trigonal V₂Tl₂K₂O₇ (space group P3̄m1); DFT (r2SCAN); net moment 0.00 μB/atom